First-principles data

rhombohedral Au2GaSb (No. 166) was studied in MS-B86bl, where its V/N equals 20.5 Å³ per atom.
tetragonal TaTiNb4Si4 (No. 83) was studied in r2SCAN+D3(BJ), where its V/N equals 15.4 Å³ per atom.